crystal  space group  case  functional  remark  principal ²⁷Al hyperfine value (smallest in size) [MHz]  principal ²⁷Al hyperfine value (middle in size) [MHz]  principal ²⁷Al hyperfine value (largest in size) [MHz]
wurtzite aluminum nitride  P6_3mc  Ge at the Al position complexed with S at the N position, charge -1, spin 1/2, about Cs symmetry, nucleus: Al with 4 N at 1.86 to 1.91 Å, 3.18 Å from the atom with the most spin, mean of 2 alike  HSE  the isotropic part lacks core polarization  7.52  8.09  9.27
θ-Al2O3  C2/m  vacancy of Al next to interstitial H, charge -1, spin 1/2, on the Al site with 4 O at a mean 1.77 Å, about Cs symmetry, nucleus: Al with 6 O at 1.85 to 2.04 Å, 1.89 Å from the atom with the most spin, mean of 2 alike  HSE  the isotropic part lacks core polarization  -22.1  -25.6  -25.8
monoclinic zirconium dioxide  -  Al at the Zr position complexed with C at the O position, charge +2, spin 1/2, on the O site with 3 Zr at a mean 2.09 Å, about C1 symmetry, nucleus: Al with 4 O at 1.81 to 1.94 Å and 1 C at 1.94 Å, part of the defect, 1.94 Å from the atom with the most spin  HSE  the isotropic part lacks core polarization  92.4  93.9  117